[r²SCAN+D3(BJ)] Cu2Sc2STe3 (C2), +0.5% biaxial strain in the (100) plane: volume = 23.0 Å³ per atom
[MS2] CdMg₃O₄ (P-43m): theoretical smallest direct gap = 2.305 eV
[r²SCAN] AuIn₂Pd₂ (P3m1): resistivity at 300 K = 11.5 μΩ cm
[HISS] Li₄P₂Sr (R-3m): volume = 17.6 Å³ per atom
[r²SCAN0+SOC] Al₅Ga₃Sb₈ (R3m): theoretical band gap = 1.66 eV
[GGA-PBEsol] Fe3Ge (Pm-3m), -2% uniaxial strain along [111]: lowest optical phonon at the zone centre (negative if imaginary) = 175.0 cm⁻¹
[BEEF-vdW] GaLi₂Mg (Fm-3m): lowest optical phonon at the zone centre (negative if imaginary) = 157.3 cm⁻¹
[r²SCAN+D3(BJ)] AlAs₄GaInV (Pm): theoretical band gap = 0.35 eV